Simulation summary

NbTi5C3 (space group #157); HSE; calculated bandgap energy: 0.00 eV
Ba4TeSe3 (space group R-3m); SevenNet-l3i5 (machine-learned potential); G_VRH: 14.10 GPa; Hill Young's modulus EH: 36.85 GPa; elastic stiffness constant C11: 51.71 GPa; elastic stiffness constant C12: 21.56 GPa; elastic stiffness constant C13: 24.34 GPa; elastic stiffness constant C33: 42.84 GPa
Ga2Zn2LaSr (space group #164); SevenNet-l3i5 (machine-learned potential); elastic stiffness constant C44: 15.29 GPa; Poisson's ratio from the Hill-averaged bulk and shear moduli: 0.329; longitudinal sound velocity vl (polycrystalline): 3.438 km s⁻¹; polycrystalline shear wave velocity: 1.734 km s⁻¹; Debye temperature from elastic constants: 198.9 K
Ru2V (space group #71), under biaxial strain of +0.8% in the (100) plane; r²SCAN; lattice parameter a: 2.691 Å; cell length b: 3.705 Å; unit-cell edge length c: 8.193 Å; crystal density: 10.29 g/cc; mean distance to the closest neighbouring atom: 2.655 Å; shortest bond length from Ru to its first coordination sphere: 2.655 Å
HfGa2ZnN4 (space group #121); r²SCAN; calculated bandgap energy: 2.60 eV
GaRh7 (space group #225), cell parameters taken from Co7Ga; HSE; calculated bandgap energy: 0.00 eV
orthorhombic SnS (space group #62), under biaxial strain of -0.75% in the (001) plane; r²SCAN; longest center-to-vertex distance in the Sn coordination polyhedron: 2.644 Å; εzz (z normal to the (001) plane): 1.080 %
spinel Ga2ZnO4; PBE0; calculated bandgap energy: 5.05 eV
Pb3CdTe4 (space group Pmmm), +1% biaxial strain in the (001) plane; r²SCAN; longest center-to-vertex distance in the Cd coordination polyhedron: 3.270 Å; εzz (z normal to the (001) plane): -0.661 %
Cd3ZnTe3S (space group #8); r²SCAN; orientationally averaged effective hole mass (harmonic average): 0.247 m_e
AuCs4IBrCl (space group #10); HSE; calculated bandgap energy: 3.96 eV
B2BrI5 (space group #6), at a pressure of 6 GPa; TASK; calculated direct band gap: 2.841 eV
Lu2CdSiO6 (space group #148); SevenNet-l3i5 (machine-learned potential); min. optical phonon freq. at Γ (imag. as negative): 97.86 cm^-1
Nb2BaO6 (space group #12); GGA-PBEsol; min. optical phonon freq. at Γ (imag. as negative): 84.38 cm^-1; ε∞ (isotropic average): 4.224; isotropic average of the lattice thermal conductivity tensor at 300 K: 3.319 W/(m·K); orientation-averaged phonon thermal conductivity at 300 K for isotopically pure material: 3.324 W/(m·K); direction-averaged n(0): 2.055
SnSrSO6 (space group #149); PBEsol+D3(BJ); ΔEf: -1.86 eV per atom
IrTiSi2 (space group #26); PET-OMat-S (machine-learned potential); compression modulus: 173 GPa
ScInGa2N4 (space group P3m1), at 4.5 GPa; r²SCAN; relative volume change: -2.599 %
PbSi3 (space group Fmm2); GGA-PBEsol; compression modulus: 61 GPa
GaZr4GeC2 (space group #187); HSE03; average DOS within approximately ±0.2 eV of the Fermi level: 0.299 states/eV per atom
AuNi4Hf (space group #216); HISS (remark: without LO-TO splitting); ω_max(Γ): 382 cm^-1
Ag2SrSe2 (space group #139); SevenNet-0 (machine-learned potential); ΔEf: -0.84 eV per atom
GaZnTi2 (space group #123); PET-MAD-S 1.6 (machine-learned potential); G_VRH: 66.16 GPa; Hill Young's modulus EH: 165.6 GPa; elastic stiffness constant C11: 182.3 GPa; elastic stiffness constant C12: 61.93 GPa; elastic stiffness constant C13: 82.88 GPa; elastic stiffness constant C33: 181.2 GPa
NiPdZn2 (space group #123); HISS; G_VRH: 74.90 GPa; Hill Young's modulus EH: 193.4 GPa; elastic stiffness constant C11: 239.4 GPa; elastic stiffness constant C12: 93.02 GPa; elastic stiffness constant C13: 127.8 GPa; elastic stiffness constant C33: 213.7 GPa
Pd2Sc3Mg (space group #123); MS1; V/N: 19.6 A^3/atom